Calculated properties

## Hg8SSeTe6 (Pmm2)
AM05 results
remark: doubtful: it includes the strain energy of another functional's geometry
formation energy: -0.17 eV per atom

## tetragonal ordered CdTe₀.₂₅Se₀.₅S₀.₂₅ (P-42m, No. 111)
RPBE results
electron effective mass: 0.08 electron masses

## tetragonal VSi₅C₆ (P-4m2, No. 115)
GGA-PBEsol results
lattice constant a: 3.093 Å
lattice constant c: 13.20 Å

## orthorhombic ordered Hf₀.₅Zr₀.₅O₂ (Pmmn, No. 59), (010) slab, 3.6 Å film
CHGNet 0.3.0+D3(BJ) (machine-learned potential) results
surface energy: 1.03 J/m²

## cubic ordered AgBr₀.₇₅Cl₀.₂₅ (Pm-3m, No. 221)
PET-OMAD-S+D3(BJ) (machine-learned potential) results
energy of mixing from AgCl and AgBr in the Fm-3m structure: 4.421 meV/atom

## tetragonal AlBP₂ (P-4m2, No. 115), silicon atom occupying a phosphorus lattice site, 1 in 16
GGA-PBE results
remark: doubtful
net spin moment of the cell: 0.328 μB
largest spin moment on one atom: 0.034 μB

## antifluorite K₂S, (111) slab, 8.5 Å film
r²SCAN results
calculated smallest direct gap: 2.600 eV

## tetragonal RuCuAl₄ (I422, No. 97), (100) slab, 5.9 Å film
r²SCAN results
mean distance to the nearest neighbour: 2.490 Å
distance between the film's outermost nuclei: 4.667 Å
shortest distance between two atoms: 2.467 Å

## cubic Pt₃Hg (Pm-3m, No. 221), (111) slab, 11.5 Å film
r²SCAN results
density of states within about 0.2 eV of the Fermi level: 0.956 states/eV per atom

## monoclinic Hf₄PdCd (C2/m, No. 12), (100) slab, 11.8 Å film
GGA-PBE results
mean distance to the nearest neighbour: 2.935 Å
distance between the film's outermost nuclei: 9.605 Å
shortest distance between two atoms: 2.890 Å

## 1T-HfSe₂, 2D sheet, 5 layers
GGA-PBE results
ionization energy: 5.41 eV

## orthorhombic Si₅C₃Sn₂ (Imm2, No. 44)
PET-MAD-S 1.6 (machine-learned potential) results
formation energy: 0.75 eV per atom

## zinc blende GaAs, (110) slab, 4.0 Å film
LDA results
ionization energy: 5.35 eV
experiment: ionisation energy = 5.56 eV ((110) face)

## orthorhombic ordered In₀.₂₅Ga₀.₇₅P₀.₅Sb₀.₅ (Fmm2, No. 42)
GGA-PBEsol results
mean distance from Ga to its 4 nearest neighbours: 2.513 Å

## IrCuGe2 (Pnnm), (010) surface, 9.8 Å film
PET-MAD-S 1.6 (machine-learned potential) results
surface energy: 1.26 J/m²

## tetragonal SrCu₂As₂ (I4/mmm, No. 139), zinc atom occupying a copper lattice site, 1 in 10
r²SCAN results
density of states within about 0.4 eV of the Fermi level: 0.371 states/eV per atom

## LuGa₃, (111)-oriented slab, about 10 Å thick, with Al for the outermost Ga
PBE+D3(BJ) results
work function: 4.17 eV

## orthorhombic ordered PtGe₀.₅Si₀.₅ (Pmc2₁, No. 26), (010) slab, 12.0 Å film
rev-vdW-DF2 results
surface energy: 1.89 J/m²

## HfSiC2 (R3m), (11-20) surface, 6.6 Å film
HSE06@PBE results
ionization energy: 4.20 eV

## cubic Mn₃InC (Pm-3m, No. 221)
r²SCAN results
remark: doubtful
bulk modulus: 132 GPa

## SbAsO4, Cl substituting for O (site 3 of 3) in a sheet, 1 in 16
r²SCAN results
net spin moment of the cell: 1 μB
largest spin moment on one atom: 0.262 μB

## trigonal ordered In₀.₅Sc₀.₅N (P3m1, No. 156), (11-20) slab, 7.1 Å film
GGA-PBEsol results
mean distance to the nearest neighbour: 2.055 Å
distance between the film's outermost nuclei: 5.447 Å
shortest distance between two atoms: 2.008 Å

## HfSSe, neutral S-on-Se antisite in a sheet, under +2.4% of biaxial strain in its plane, 36-atom cell
GGA-PBEsol results
remark: doubtful
electron affinity: 5.01 eV

## Mg3Cd2O5 (Immm)
HSE06@PBE results
calculated band gap: 2.83 eV